Calculated properties

At the r2SCAN meta-GGA level, Ag5MgSbO6 (space group P-31c) (at 300 K) shows a median mean free path of heat-carrying phonons of 8.4 nm, a median v$_g$ of heat-carrying phonons of 1.7 km/s and a median heat-carrier lifetime of 4.7 ps.
According to r2SCAN meta-GGA, half-Heusler AlLiGe (at a temperature of 300 K) has a median mean free path of heat-carrying phonons of 150 nm, a median v$_g$ of heat-carrying phonons of 3.6 km/s and a median heat-carrier lifetime of 31 ps.
At the r2SCAN meta-GGA level, Zr2RuPtSb2 (space group I-42d) (at 300 K) shows a median mean free path of heat-carrying phonons of 73 nm, a median v$_g$ of heat-carrying phonons of 2.5 km/s and a median heat-carrier lifetime of 27 ps.
According to r2SCAN+U, HfMn$_2$Ba$_3$O$_9$ (space group P6$_3$/mmc) (at a temperature of 600 K) has a median mean free path of heat-carrying phonons of 32 nm, a median v$_g$ of heat-carrying phonons of 3.1 km/s and a median heat-carrier lifetime of 7.3 ps.